Computed values

β-Si3N4 (P63/m), Ti on Si's site next to a vacancy of N, on the N site with 3 Si neighbours at a mean 1.74 Å, net spin 0 μB at charge -1 and 1 μB at charge -2, in a metastable form at charge -1 / r²SCAN + one-dimensional multiphonon theory with HSE06 coupling (remark: other routes probably dominate; such values missed their lab check badly, and real capture can be far faster) / electron capture cross section by direct multiphonon emission at room temperature for the defect in charge state -1: 2.1e-21 cm²
rutile TiO2 (P42/mnm), Hg on Ti's site, net spin 0 μB at charge 0 and 1 μB at charge -1, in a metastable form at charge 0 / HISS + one-dimensional multiphonon theory with HSE06 coupling (remark: one charge is never the lowest (negative U); depends on the cell's size; such values missed their lab check badly, and real capture can be far faster) / electron capture cross section by direct multiphonon emission at room temperature for the defect in charge state 0: 2e-20 cm²
aluminium arsenide (AlAs), arsenic vacancy, total magnetization (μB): 1 for q = +2, 0 for q = +1 / HSE06 + one-dimensional multiphonon theory (remark: one charge is never the lowest (negative U); other routes probably dominate; such values missed their lab check badly, and real capture can be far faster) / direct NMP hole capture cross section, 300 K, charge state +1: 3.8e-22 cm² / direct NMP hole capture cross section, 150 K, charge state +1: 7.5e-24 cm² / direct NMP hole capture cross section, 450 K, charge state +1: 1.6e-21 cm² / direct multiphonon hole capture coefficient at room temperature for the defect in charge state +1: 4.6e-15 cm³/s / apparent activation energy E<sub>σ</sub> for hole capture at charge +1, from the cross-section near 300 K: 0.11 eV
gallium(III) nitride (GaN), calcium-on-gallium substitution complexed with a gallium vacancy, total magnetization (μB): 0 for q = 0, 1 for q = -1 / HISS + one-dimensional multiphonon theory with HSE06 coupling (remark: a lower electronic state was found; from an extrapolated curve; such values missed their lab check badly, and real capture can be far faster) / electron capture cross section by direct multiphonon emission at room temperature for the defect in charge state 0: 7.2e-17 cm²